Calculated properties

| compound | space group | system | theory | remark | result |
|---|---|---|---|---|---|
| triclinic Zn3MoO5 | P1, triclinic | - | DFT (r2SCAN) | - | formation enthalpy -1.74 eV per atom |
| tetragonal Cu3Zn2O5 | P-4m2, tetragonal | - | DFT (r2SCAN) | - | magnetization M 0.00 μB per atom |
| monoclinic In5W8O20 | P21/c, monoclinic | - | DFT (r2SCAN) | the magnetic order is undecided | site magnetic moment (max.) 0.09 μ_B; μ_0M 0.02 T; unsigned degree of spin polarisation at E_F 26 % |
| triclinic Nb2V4O9 | P1, triclinic | - | DFT (r2SCAN) | - | formation enthalpy -2.59 eV per atom |
| tetragonal BaCoGaN2 | I4/mmm, tetragonal | - | DFT (r2SCAN) | - | magnetization M 0.00 μB per atom |
| orthorhombic Hf6CrMn3Ga2N2 | Imma, orthorhombic | - | DFT (r2SCAN) | - | average volume per atom 15.3 Å³/atom |
| orthorhombic Ga3Se4 | Amm2, orthorhombic | - | r2SCAN+rVV10 | - | magnetization M 0.00 μB per atom |
| tetragonal TaAu2 | P4/nmm, tetragonal | without spin polarization | DFT (r2SCAN) | - | average volume per atom 17.6 Å³/atom |
| rhombohedral CaCdAlAsS2 | R3m, rhombohedral | - | r2SCAN+rVV10 | - | density 3.74 g/cm3; cohesive energy E_c 4.02 eV per atom |
| rhombohedral NbCr2C2 | R-3m, rhombohedral | - | DFT (r2SCAN) | - | average volume per atom 11.3 Å³/atom |
| rhombohedral Fe6PdCuAl8 | R3m, rhombohedral | - | DFT (r2SCAN) | - | formation enthalpy -0.29 eV per atom |
| triclinic niobium trisulphide | - | - | r2SCAN+rVV10 | - | average volume per atom 19.2 Å³/atom |